Si2CN4 [Aea2], Ba on Si's site | DD-RSH-CAM (remark: this charge state isn't settled) | shortest Ba–N bond length, q = -1 2.51 Å | displacement of Ba from the lattice site in charge state -1 1.51 Å | shortest Ba–N bond length, q = -2 2.51 Å | displacement of Ba from the lattice site in charge state -2 1.28 Å